Computed values

formula & system & method & remark & ΔE$_{rxn}$ (species adsorbed separately) [eV] \\
\hline
decomposition of surface-bound CH$_3$C(C)CH$_2$ to surface-bound CH$_3$C(C)CH and hydrogen adatom on Ru(10-11) & - & r2SCAN+rVV10//rev-vdW-DF2 & not checked against measurements & -0.53 \\
the reaction SiHOC(CH3)(CHC(CH3)(O))* → acac* + SiH* on Mo(321) & acac: acetylacetonate & RPBE//rev-vdW-DF2 & not checked against measurements & -0.47 \\